Computed values

BHI on Mo(321) was studied in r2SCAN+rVV10//rev-vdW-DF2 (remark: the same calculation in rev-vdW-DF2 missed its lab check), where its formation energy (against BH3(g), HI(g) and H2(g)) equals -3.39 eV.

interstitial O in amorphous In-Ga-Zn oxide (In:Ga:Zn = 1:3:2) (at a site where it rests at charge 0 as a peroxide ion, with O bonded to Ga at 1.87 Å, Zn at 2.13 Å, In at 2.46 Å, and O bonded to In at 2.18 Å, In at 2.26 Å, Fermi level at the conduction band minimum, against ½O2) was studied in HSE06 (remark: a learned potential made the glass; not checked against measurements, and a related check on crystals missed; one site in one model), where its formation energy (charge 0) equals 0.77 eV and its formation energy (charge -2) equals -1.61 eV.

a Ga vacancy near the interface of Al2O3 on GaN(0001) (0.8 Å into the GaN from interface 1, the Ga face, (0001), of GaN against Al2O3, at a site bonded to 3 N + 1 O, Fermi level at the VBM of GaN, against α-Ga) was studied in HSE06 (remark: one site in one model; the defect moves or rebonds away from this site; includes a wider rearrangement of the stack; not converged with the cell's size; a hybrid's energy for a metal is a doubtful reference; not checked against measurements), where its formation energy (charge +4) equals 1.73 eV, its formation energy (charge +3) equals 1.95 eV, its formation energy (charge +2) equals 3.52 eV and its formation energy (charge +1) equals 5.47 eV.

CH adsorbed on Si-terminated tetragonal MoSi2(112) precovered with 7.3 Si per nm² (1.24 nm² cell) was studied in r2SCAN+rVV10//rev-vdW-DF2 (remark: the same calculation in rev-vdW-DF2 missed its lab check on clean surfaces; the search may have missed a lower arrangement of the layer), where its formation energy (against CH4(g) and H2(g)) equals 1.19 eV.

Within RPBE//rev-vdW-DF2, tmm adsorbed on Ru(0001) (tmm: trimethylenemethane) (remark: the same calculation in rev-vdW-DF2 missed its lab check) is found to have a formation energy (against CH4(g) and H2(g)) of 3.77 eV.

Within optB88-vdW//rev-vdW-DF2, Rh(cyclo[CCHCHCHCH])(C2H4)2 adsorbed on Rh(111) (remark: the same calculation in rev-vdW-DF2 missed its lab check) is found to have a formation energy (against Rh(s), CH4(g) and H2(g)) of 7.80 eV.

Within r2SCAN, O interstitial in amorphous InGaZnO₄ (at a site where it rests at charge 0 as a peroxide ion, with O bonded to Ga at 2.05 Å, and O bonded to In at 2.15 Å, In at 2.21 Å, In at 2.65 Å, Fermi level at the conduction band minimum, against ½O2) (remark: a learned potential made the glass; not checked against measurements, and a related check on crystals missed; a single hole may be bound too weakly; one site in one model) is found to have a formation energy (charge -1) of 0.31 eV.

Within RPBE//rev-vdW-DF2, AlHCp adsorbed on Al/Ir-terminated IrAl(110) (remark: the same calculation in rev-vdW-DF2 missed its lab check) is found to have a formation energy (against Al(s), CH4(g) and H2(g)) of 5.10 eV.

Within optB88-vdW//rev-vdW-DF2, Mo(NH)(OH) on β-Mo₂N(001) with both Mo and N atoms in the terminating layer (remark: the same calculation in rev-vdW-DF2 missed its lab check) is found to have a formation energy (against Mo(s), NH3(g), H2O(g) and H2(g)) of -1.44 eV.

interstitial-type H defect near the boundary of non-crystalline HfO₂ on non-crystalline SiO₂ (site in a-SiO₂ at 2.5 Å from interface no. 2, bound to 1 O in the +1 state and to 1 Si in the -1 state, Fermi energy at the a-HfO₂ valence band edge, vs. H₂ molecules) was studied in HISS (remark: one site in one model; includes a wider rearrangement of the stack; the H stays a proton, with its electrons on the stack's own atoms; not checked against measurements), where its formation energy (charge 0) equals 1.54 eV.

adsorbed SiCl₂SiCl₃ on Si-terminated tetragonal WSi₂(112) was studied in r2SCAN+rVV10//rev-vdW-DF2 (remark: the same calculation in rev-vdW-DF2 missed its lab check; some starts fell apart, so it may be short-lived), where its formation energy (against HCl(g), SiH4(g) and H2(g)) equals -5.57 eV.

F on O's site in amorphous In-Ga-Zn oxide (In:Ga:Zn = 4:2:3) (at an O site originally bonded to Ga at 1.80 Å, Zn at 1.89 Å, In at 2.14 Å, Fermi level at the conduction band minimum, against ½F2 and ½O2) was studied in DD-PBE0 (remark: a learned potential made the glass; not checked against measurements; one site in one model; the ion has left its site, so it's more like an interstitial near a neutral vacancy), where its formation energy (charge -1) equals 0.35 eV.

an O vacancy near the interface of orthorhombic Hf₀.₅Zr₀.₅O₂(100) on amorphous SiO₂ (1.9 Å into the amorphous SiO2 from interface 1, at a site bonded to 2 Si, Fermi level at the VBM of orthorhombic Hf0.5Zr0.5O2, against O2 molecules) was studied in HISS (remark: one site in one model; the defect moves or rebonds away from this site; a nearby site is lower; a lower state of another sort isn't counted; not converged with the cell's size; not checked against measurements), where its formation energy (charge +2) equals -0.72 eV.

Within r2SCAN, interstitial hydrogen near the interface between SiO₂ and Si(110) (0.0 Å into the Si from interface 2, bonded to 1 O at charge +1, bonded to 1 Si at charge -1, Fermi level at the VBM of Si, against H2 molecules) (remark: one site in one model; its depth differs with its charge; not checked against measurements) is found to have a formation energy (charge +1) of 0.67 eV.

OSiO* on Al-terminated Al₃Ta(110) was studied in RPBE//rev-vdW-DF2 (remark: the same calculation in rev-vdW-DF2 missed its lab check), where its formation energy (against H2O(g), SiH4(g) and H2(g)) equals -2.26 eV.

W(CH₃)₂(CH) on W(110) was studied in r2SCAN+rVV10//rev-vdW-DF2 (remark: the same calculation in rev-vdW-DF2 missed its lab check), where its formation energy (against W(s), CH4(g) and H2(g)) equals 1.11 eV.

Within optB86b-vdW on r2SCAN geometries, a neutral vacancy in zirconium (Zr) in P6₃/mmc, hexagonal (remark: not checked against measurements) is found to have a formation energy of 2.17 eV.

atomic H adsorbed on Ir(111) precovered with 6.8 I per nm² (1.03 nm² cell) was studied in r2SCAN+rVV10//rev-vdW-DF2 (remark: the same calculation in rev-vdW-DF2 missed its lab check on clean surfaces), where its formation energy (against H2(g)) equals -0.09 eV and its change in adsorption energy from the clean surface (positive if weaker) equals 0.53 eV.

SiH₃SiH₂/NiSi(111) with mixed Ni/Si termination was studied in rev-vdW-DF2 (remark: this method missed its lab check), where its formation energy (against SiH4(g) and H2(g)) equals -0.99 eV.

SiF3 adsorbed on Si-terminated Mo5Si3(110) was studied in RPBE//rev-vdW-DF2 (remark: the same calculation in rev-vdW-DF2 missed its lab check), where its formation energy (against HF(g), SiH4(g) and H2(g)) equals -3.69 eV.

the O-site N dopant in amorphous InGaZnO (In/Ga/Zn = 2/1/2) (O site coordinated by one Ga (1.94 Å), two Zn (1.98, 1.99 Å) and one In (2.22 Å) in the pristine host, Fermi level at CBM, relative to ½N₂ and ½O₂) was studied in r2SCAN (remark: a learned potential made the glass; not checked against measurements, and a related check on crystals missed; one site in one model), where its formation energy (charge -1) equals 4.26 eV.

Within RPBE//rev-vdW-DF2, SiCl₂CH₃ on Cu(111) (remark: the same calculation in rev-vdW-DF2 missed its lab check) is found to have a formation energy (against CH4(g), SiH4(g), HCl(g) and H2(g)) of -0.94 eV.

Within RPBE//rev-vdW-DF2, Al(MeCp)Cl adsorbed on Al/Sc-terminated Al3Sc(111) (remark: the same calculation in rev-vdW-DF2 missed its lab check) is found to have a formation energy (against Al(s), CH4(g), HCl(g) and H2(g)) of 5.75 eV.

Within DD-PBE0, N on O's site in amorphous In-Ga oxide (In:Ga = 3:1) (at an O site originally bonded to In at 2.13 Å, In at 2.21 Å, In at 2.31 Å, In at 2.64 Å, Fermi level at the conduction band minimum, against ½N2 and ½O2) (remark: a learned potential made the glass; not checked against measurements, and a related check on crystals missed; one site in one model) is found to have a formation energy (charge +1) of 5.72 eV and a formation energy (charge -1) of 4.09 eV.